Calculated properties

Calculations on the (112) surface of Ge2AsTe3 in Immm with r2SCAN+rVV10 (remark: perhaps lowered by a distortion) yield a surface energy of 0.17 J/m². Calculations on Hg4CdTe5 in P3m1 with r2SCAN+rVV10 yield a flatness of the equilibrium crystal shape of 1, an area fraction of the dominant facet family in the Wulff shape of 44 % and a weighted surface energy γ̄ (Wulff shape) of 0.31 J/m². Calculations on PdGeSb in P21/c with r2SCAN yield a ΔH_f of -0.28 eV/atom. Calculations on Y2Co2O7 in Fd-3m with r2SCAN+U yield a bulk elastic modulus of 200 GPa. With r2SCAN, we obtain for AlTiN2 in P4/mmm a G of 203 GPa and a modulus of elasticity of 490 GPa. In the lab, Ti0.5Al0.5N (alloy) shows a Young's modulus of 450 GPa (film, sputtered coating, approximate value, residual stress -1.5 GPa). Calculations on SrH2Te2O8 in C2/c with r2SCAN, with faces that a learned potential relaxed and DFT didn't yield an E_form of a 5 nm particle from MLFF-relaxed slabs not re-relaxed in DFT of -1.335 eV/atom. Calculations on MgCd2ZnTe4 in P-4m2 with r2SCAN yield an atomic volume of 33.1 Å³ per atom. With r2SCAN, we obtain for LiTi2TaN4 in Pmma a G of 198 GPa and a modulus of elasticity of 480 GPa. Calculations on Ba3Ge5Si in P31m with r2SCAN+rVV10 yield a ΔH_f of -0.60 eV/atom. Calculations on Sn3BN3 in P63/m with r2SCAN yield a ΔH_f of -0.19 eV/atom. Calculations on the (100) surface of Fe2Pt3Al in C2/m with r2SCAN yield a surface energy of 2.09 J/m². Calculations on Mg6Zr2C (0001) in P-3m1 with the study of adsorption in BEEF-vdW (on RPBE's structures) yield a σ_BEEF-vdW(ΔE_ads(N)) of 0.73 eV. With r2SCAN+U, we obtain for cubic pyrochlore Ca2Os2O7 a net spin moment of 0.00 μB/atom. With HSEsol, we obtain for Mg27TeSe26 in F-43m a ΔH_f of -1.39 eV/atom. Calculations on K2GaAlTe4 in I-42m with r2SCAN+rVV10 yield a ΔH_f of -0.89 eV/atom. With r2SCAN, we obtain for bismuth orthoborate in P213 a calculated density of 6.59 g cm⁻³ and a cohesive energy per atom of 5.29 eV/atom.